DFT results

r2SCAN+rVV10 predicts that C16H16N2O2S [P-1] has a distance to the next valence band of 0.01 eV.
r2SCAN+rVV10 predicts that C2H4LiO5P [P2_1/c] has a distance to the next valence band of 0.00 eV.
r2SCAN+rVV10 predicts that C14H15BrN2O [P-1] has a distance to the next valence band of 0.00 eV.
r2SCAN+rVV10 predicts that C16H16N2O2 [P-1] has a distance to the next valence band of 0.02 eV.
r2SCAN gives Ba2InNbO6 [Fm-3m] a distance to the next valence band of 0.00 eV.
r2SCAN+rVV10 gives Al(OH)2I·2H2O [C2/c] a distance to the next valence band of 0.00 eV.
r2SCAN+rVV10 predicts that CH3LiO3 [Pna21] has a distance to the next valence band of 0.00 eV.
r2SCAN predicts that Bi3In5S12 [C2/m] has a distance to the next valence band of 0.03 eV.
r2SCAN+rVV10 predicts that PbHgIn2I4 [C2/m] has a distance to the next valence band of 0.61 eV.
r2SCAN gives tetragonal double perovskite Sr2ZnWO6 a distance to the next valence band of 0.00 eV.
r2SCAN+rVV10 gives CsRb2BAs2 [C2/c] a distance to the next valence band of 0.04 eV.
r2SCAN+rVV10 predicts that C14H13F3O5 [P-1] has a distance to the next valence band of 0.18 eV.
r2SCAN+rVV10 gives BaSrCdAs2 [Cmc21] a distance to the next valence band of 0.04 eV.
r2SCAN predicts that Th2NpN5 [C2/c] has a distance to the next valence band of 0.02 eV.
r2SCAN gives Li2YScSe4 [P2/m] a distance to the next valence band of 0.00 eV.
r2SCAN+rVV10 gives C5H4BrNO [Pna2_1] a distance to the next valence band of 0.00 eV.